Simulation summary

## amorphous InGaZnO₄ with a low mass density of 5.53 g cm⁻³, O atom (bonded to 3 In; 2.88 Å from the defect) at interstitial H (charge -1; as H on metal; nearest metals In at 1.8 Å, In at 2.3 Å, Ga at 3.2 Å, Zn at 3.5 Å and Ga at 3.5 Å)
r2SCAN meta-GGA results
remark: not checked against measurements; a learned potential made the glass; usually not the lowest form at this charge; without the cell's charged background, about 0.2 eV higher per unit of positive charge; with the core hole its sign may differ
initial-state O 1s binding-energy shift (relative to its element's mean in the defect-free film): -0.61 eV
initial-state O 1s binding-energy shift (relative to the same atom without the defect): -0.32 eV